First-principles data

Crystal & System & Method & Remark & Result \\
\hline
neutral K atom interacting with a neutral Cd atom in vacuum & lowest electronic state found, relative to the separate atoms & scalar-relativistic LDA & not checked against measurements & potential energy of interaction with the atoms 0.25 Å apart 9489.6 eV; potential energy of interaction with the atoms 0.3 Å apart 6331.6 eV; potential energy of interaction with the atoms 0.35 Å apart 4281.7 eV; potential energy of interaction with the atoms 0.4 Å apart 2997.8 eV; potential energy of interaction with the atoms 0.45 Å apart 2169.7 eV; potential energy of interaction with the atoms 0.5 Å apart 1612.4 eV \\
an isolated pair of neutral Sc and Pb atoms & lowest electronic state found, relative to the separate atoms & scalar-relativistic MP2 & not checked against measurements; lacks spin-orbit coupling, which matters here & potential energy of interaction with the atoms 1 Å apart 192.0 eV; potential energy of interaction with the atoms 1.1 Å apart 129.0 eV; potential energy of interaction with the atoms 1.2 Å apart 87.66 eV; potential energy of interaction with the atoms 1.3 Å apart 59.87 eV; potential energy of interaction with the atoms 1.4 Å apart 40.86 eV; potential energy of interaction with the atoms 1.5 Å apart 27.29 eV \\